Calculated properties

We ran the RPA on the rivals' mixture (on r2SCAN's orbitals) on Mg3Nb6O11 in P-3m1 and found that its E_RPA(compound) − E_RPA(competing phases) is -19 meV/atom.

When Pt₆Cu₅As (platinum copper arsenide) in Immm, #71 is calculated with the RPA on the rivals' mixture (on r2SCAN's orbitals), the E_RPA(compound) − E_RPA(competing phases) is 17 meV/atom.